Simulation summary

TASK on r2SCAN+rVV10 geometries run on w-Al0.67Sc0.33N(0001) capacitor (Pt(111) electrodes, shorted, V = 0), 8 cation planes thick, ordered alloy with zigzag chains of the rarer cation, fcc Pt strained to fit the film, single domain, with 1/3 O added for each outermost cation at its top interface, at the top electrode (remark: the same calculation in r2SCAN+rVV10 missed its lab check; an interface reacted; includes any change in the interface's bonding) finished: change in the electron barrier on polarization switching (pointing away from the electrode minus toward it) = 0.63 eV
LC-ωPBE run on an N dangling bond (backed by two Si) near the interface of Si3N4 on the polar faces of Al0.25Ga0.75N, 2.4 Å into the amorphous Si3N4 from interface 2, the N face, (000-1), of Al0.25Ga0.75N against Si3N4, total charge 0, reaction: N• + H2 → N-H + H (remark: one path at one site in one model; not checked against measurements) finished: reaction energy from separated reactants to separated products = 0.16 eV